Simulation summary

Q: What does PBE0-D3(BJ)//ωB97X-D3(BJ) give for the gas-phase ion-pair dissociation e⁻ + PFCl2 → PCl2⁺ + F⁻ + e⁻ (remark: not checked against measurements)?
A: The minimum energy thermochemically required for the reaction at 0 K is 10.30 eV.

Task: estimate the PBEsol + Boltzmann transport result for C54 TiSi2(001) with one adsorbed Al atom per cell (157 Å² surface cell, with a the shortest axis and c the longest) (remark: the same calculation in r2SCAN missed its lab check on pure metals; the bare face reconstructs in this cell).
Answer: 1 - p (0 for a specular surface) 0.457, direction-averaged (ρ − ρ_bulk)·d per surface of a thick film 7.54 μΩ cm nm, Δρ·d per surface, thick-film limit, I ∥ [100] 8.17 μΩ cm nm, Δρ·d per surface, thick-film limit, I ∥ [010] 6.91 μΩ cm nm, effective diffuse-scattering area per defect 33.2 Å² and defect-induced increase in the resistivity-thickness product, scaled to a defect density of 1 nm⁻² 5.48 μΩ cm nm

Q: What does DFT-LDA give for wurtzite AlN doped with Be on 6.25% of cation sites and charge-compensated by vacancies on 2.08% of the N sites (cell relaxed to zero stress, single Al45Be3N47 SQS, all units switched together via the layered hexagonal phase) (remark: not checked against measurements)?
A: The ferroelectric switching barrier is 156.6 meV per formula unit, the reaction energy of polarization switching, E_final − E_initial, without dopant rearrangement is -0.5 meV per formula unit and the spontaneous polarization Ps (half the switched charge along c) is 131.3 μC cm⁻².

Q: What does PW6B95-D3(BJ)//ωB97X-D3(BJ) give for the product complex of the gas-phase reaction Si(OCH3)3(CH2CH2CH3) + Si(OH)(NH2)3 → Si(NH2)3(OSi(OCH3)2(CH2CH2CH3)) + CH3OH (singlet; second reactant: a molecular model of a silanol on nitride; surface modeled: silicon nitride) (remark: not checked against measurements)?
A: The 298 K enthalpy referenced to the isolated reactants is -58.8 kJ/mol.

Task: estimate the PBEsol + non-self-consistent spin-orbit coupling on rescaled r2SCAN geometries result for a free-standing 0.43 nm thick (100) film of Mo2N (I41/amd) (2 atomic layers, 300 K, current along [001]) (remark: not checked against measurements).
Answer: ballistic-limit G/W (chemical potential shift Δμ = -0.2 eV) 3.81 G₀/nm, ballistic-limit G/W (chemical potential shift Δμ = -0.1 eV) 4.52 G₀/nm, ballistic-limit G/W (chemical potential shift Δμ = +0.1 eV) 4.75 G₀/nm and ballistic-limit G/W (chemical potential shift Δμ = +0.2 eV) 4.61 G₀/nm

Q: What does PBE0-D3(BJ) give for gaseous ZrCl3(OPh)?
A: The magnitude of the dipole moment is 2.82 D, the orbital energy of the HOMO is -7.25 eV, the theoretical E_LUMO − E_HOMO is 5.16 eV, the ZPE is 258.6 kJ/mol, the S°_298 is 491 J/(mol K) and the harmonic frequency of the strongest IR band is 1307 cm^-1.

Task: estimate the rev-vdW-DF2 with spin-orbit coupling result for a van der Waals heterostructure of monolayer SnSe2 on polar monolayer In2S3 (α-In2Se3 structure) (1×1 SnSe2 on the octahedral side of a 1×1 polar layer, the latter strained to match with its dipole pointing away from the interface) (remark: not checked against measurements).
Answer: theoretical Eg 0.3 eV

Q: What does r2SCAN ΔSCF on r2SCAN+rVV10 geometries give for an Al atom (bonded to 2 Cl and C, and to 3 Ir of the surface) of intact adsorbed AlMeCl2 on pristine Ir(111) (at a coverage of 0.98/nm²) (remark: its lab check passed, but had no case like this; its calibration, in a metal, may not carry over)?
A: The Al 2p3/2 core-level binding energy relative to EF (calibrated against one experimental peak) is 73.54 eV.

Task: estimate the transition-state theory on r2SCAN+rVV10 result for the reaction triazole → C2H3N3* (with its ring open; triazole = 1,2,4-triazole) on bare W(110) surface (in-plane cell area 1.13 nm², pressure of the gas 10 Pa) (remark: this method missed its lab check on sticking probabilities; with estimated vibrations).
Answer: log10 of the pre-exponential factor for the reaction from the adsorbed state in s⁻¹ at 250 °C 14.5 and log10(k/s⁻¹) from the adsorbed state at 250 °C 11.2

Task: estimate the rev-vdW-DF2 result for the band of the Si-O stretch of OH bonded to Si (mixed with the motion of the slab's own bonds; 2 modes per cell) on dehydrated surface of amorphous SiO2 with strained, exposed silicon sites and free OH groups at 1.4 nm⁻² (cell covering 1.5 square nanometres) (remark: such values missed their lab check in r2SCAN+rVV10; one small patch, and a learned potential made the glass).
Answer: intensity-weighted average harmonic wavenumber 929 cm^-1

Q: What does r²SCAN give for an In atom (bonded to 6 O; 2.57 Å from the defect) at interstitial H (charge -1; as a hydroxyl; nearest metals Zn at 2.2 Å, In at 2.6 Å, Zn at 2.9 Å, In at 3.1 Å and In at 3.1 Å) in a-InZnO (In:Zn = 2:1) (remark: not checked against measurements; a learned potential made the glass; the structure isn't a minimum in HSE06; it may ionize in a larger cell; metals trap two of the electrons, and in HSE06 such forms are almost never as stable as charge +1; includes a lasting rearrangement of the glass; without the cell's charged background, about 0.2 eV higher per unit of positive charge; with the core hole its sign may differ)?
A: The In 1s binding energy shift without final-state effects, relative to the In average in the defect-free film is -0.07 eV and the initial-state In 1s core-level shift (CLS) from the same atom's binding energy in the pristine structure is -0.08 eV.

Task: estimate the scalar-relativistic Hartree-Fock result for an isolated pair of neutral Ne and Lu atoms (lowest electronic state found, relative to the separate atoms) (remark: not checked against measurements).
Answer: interaction potential at an internuclear distance of 0.25 Å 6800.0 eV, interaction potential at an internuclear distance of 0.3 Å 4393.2 eV, interaction potential at an internuclear distance of 0.35 Å 2911.7 eV, interaction potential at an internuclear distance of 0.4 Å 1998.5 eV, interaction potential at an internuclear distance of 0.45 Å 1419.3 eV and interaction potential at an internuclear distance of 0.5 Å 1032.7 eV

Task: estimate the r2SCAN-D4//ωB97X-D3(BJ) result for gaseous GeCl2(NH3) (name: amminedichlorogermanium) (remark: not checked against measurements).
Answer: vertical IP 9.08 eV, adiabatic ionisation energy 8.51 eV, adiabatic electron affinity (AEA) with the anion as a loose complex of fragments 0.90 eV and vertical electron detachment energy of the weakly bound anionic fragment complex 1.97 eV

Q: What does rev-vdW-DF2 give for the reaction CoH(PF3)4* → Co(PF3)4* + H* on Si-terminated CoSi2(111) (remark: this method missed its lab check)?
A: The activation energy from the adsorbed reactant is 0.88 eV and the apparent activation energy relative to the gas-phase reactant is 0.33 eV.

Task: estimate the r2SCAN+rVV10 result for the ligand transfer F* + HBr → Br* + HF, which hands Br to a top Al atom (originally bonded to 5 F) on five-coordinate site of α-AlF3(01-12) (simulation cell with a 1.92 nm² cross-section parallel to the surface) (remark: the ligand ends on another atom).
Answer: Br-Al distance in the product between the atoms that were meant to bond 3.90 Å

Q: What does PBE0-D4//rev-vdW-DF2 give for solid C20H34Ge2N4 (SMILES CC[N]1[Ge][N](CC)c2cc3c(cc21)[N](CC(C)(C)C)[Ge][N]3CC(C)(C)C) (molecular solid, P21/c, 4 f.u. per primitive cell) (remark: the same calculation in rev-vdW-DF2 missed its lab check on differences between like compounds)?
A: The magnitude of the static lattice energy (vibrations neglected) is 158.8 kJ/mol, the ΔH_sub(298 K) estimated as ΔE_static − 2RT is 153.9 kJ/mol and the van der Waals (D4) contribution to the static-lattice sublimation energy is 178.0 kJ/mol.

Task: estimate the r2SCAN+rVV10 result for the reaction ZrBr2* + F* + HBr(g) → ZrBr3* + HF(g) at a top Zr atom (originally bonded to already come out onto the surface, 6.4 Å from its site, and has 6 F) on ZrO2(-111) (monoclinic, fluorinated surface, 18.0 F/nm²) (reconstructed surface, 1.33 nm² cell) (remark: not checked against measurements; a state may be metastable; the surface has many rebuilt forms, and lower ones may exist; the surface is metastable, as it has a lower form).
Answer: reaction energy of the ligand's uptake 0.24 eV

Task: estimate the HSE06 on r2SCAN geometries result for a Zn atom (bonded to 4 O at 1.96 to 2.07 Å) in amorphous indium gallium zinc oxide with an atomic ratio of In:Ga:Zn = 1:1:4 (pristine, quenched model 3) (remark: such values missed their lab check; a learned potential made the glass).
Answer: C_Q (e²qQ/h) of ⁶⁷Zn 13.6 MHz

Task: estimate the transition-state theory on rev-vdW-DF2//r2SCAN+rVV10 result for tricarbonyl(trimethylenemethane)ruthenium adsorbed on a full inhibitor layer of aniline (bound by aniline + OH* → C6H6N* + H2O; 3.9 per nm²), less one molecule per cell, on OH-terminated amorphous Ta2O5 (4.7 OH nm⁻²) (in-plane cell area 1.27 nm², pressure of the gas 10 Pa) (remark: not checked against measurements; one patch of a glass that a learned potential made; the slab has a lower form; with estimated vibrations).
Answer: log10 θeq of the intact molecule at 250 °C, neglecting reactions -9.6

Task: estimate the r2SCAN ΔSCF result for an O atom (neighbours Zn at 2.00 Å (which has 4 O), Zn at 2.04 Å (4 O), Zn at 2.05 Å (4 O), In at 2.11 Å (4 O)) in amorphous indium gallium zinc oxide with an atomic ratio of In:Ga:Zn = 4:2:3 (pristine, quenched model 4) (remark: not checked against measurements; a learned potential made the glass).
Answer: O 1s binding energy relative to the average for oxygen in the defect-free film 0.21 eV

Task: estimate the r2SCAN+rVV10 result for a C atom (in C4H4S; bonded to H and 2 C, and to Ru of the surface; one of 2 alike) of reacted thiophene (rearranged) on pristine Ru(0001) (at a coverage of 0.99/nm²) (remark: other products may be lower).
Answer: C–H bond length 1.09 angstrom, d_min(C–C) 1.43 angstrom, length of the longest carbon–carbon bond 1.45 angstrom, C–Ru(surf) bond length 2.18 angstrom and height z (z = 0 at the top heavy atom of the adsorbate-free surface) 2.1 angstrom

Q: What does r2SCAN ΔSCF on r2SCAN+rVV10 geometries give for a C atom (bonded to 3 H and Si; one of 3 alike) of intact adsorbed SiMe3(NMe2) on bare monoclinic HfO2(-111) (coverage 0.76 per nm²) (remark: not checked against measurements)?
A: The C 1s core-level shift relative to C bonded to 3 H and one Si in gas-phase SiMe3(NMe2) is 0.30 eV, the initial-state C 1s CLS (ref.: C bonded to 3 H and Si in gas-phase DMATMS) is 1.16 eV and the final-state contribution to the C 1s core-level shift relative to C bonded to 3 H and Si in gas-phase SiMe3(NMe2) is -0.86 eV.

Q: What does CCSD(T)//ωB97X-D3(BJ) give for the gas-phase ion-pair formation e⁻ + MoCpMe → MoMe⁺ + Cp⁻ + e⁻ (remark: not checked against measurements; some of this molecule's thresholds have a large triples correction)?
A: The minimum energy thermochemically required for the reaction at 0 K is 9.02 eV.

Q: What does rev-vdW-DF2 on r2SCAN+rVV10 geometries give for one NH3 molecule in a-SiCN:H (21 at.% H, Si46N32C26H28) (passing through a ring of 9 Si, 3 C and 6 N at one cell's bottleneck, centered 1.9 Å from the nearest atom of the glass before gas insertion, closest approach H to H 1.66 Å) (remark: not checked against measurements; the glass is a bond-switching model; for the intact gas, which may also react with the glass)?
A: The overall permeation barrier along the optimal minimum-energy path (MEP) through the glass, referenced to the isolated gas species is 1.39 eV and the bottleneck energy of the easiest diffusion path through the glass, relative to the most stable site is 2.09 eV.